compound, space group, case, functional, remark, formation energy [eV]
Cr5Se2Te6, C2/m, "neutral Te antisite on the Cr site (Te_Cr) (next to 2 Se and 4 Te), relative to the pure elements, supercell of 26 atoms", DFT (PBEsol), -, 1.69
Al6NiRu3, Amm2, "neutral vacancy on the Ru sublattice (V_Ru) (next to 9 Al, 1 Ni and 4 Ru), relative to the pure elements, supercell of 30 atoms", DFT (PBEsol), -, 1.94
Au2GaPdSc4, R-3m, "neutral Sc antisite on the Pd site (Sc_Pd), relative to the pure elements, supercell of 32 atoms", r2SCAN meta-GGA, -, 2.42
Al7As3P3Sb, Imm2, "neutral vacancy on the Al sublattice (V_Al) (site 3 of 7), relative to the pure elements, supercell of 28 atoms", r2SCAN+rVV10, doubtful: it includes the strain energy of another functional's geometry, 4.02